Calculated properties

With HSE06, we obtain for Zr6Cr3CuIr2 (space group Cmmm) a magnetic moment of 0.53 μB per atom.

Calculations on Mg3VO4 (space group P2/c) with mTASK yield a magnetic moment of 0.00 μB per atom.

Calculations on Co3CuAl2 (space group P4mm) (under biaxial strain of -3% in the (001) plane) with r2SCAN yield a magnetic moment of 0.50 μB per atom.

Calculations on V4SeS7 (space group R3m) with rVV10 yield a magnetic moment of 0.20 μB per atom.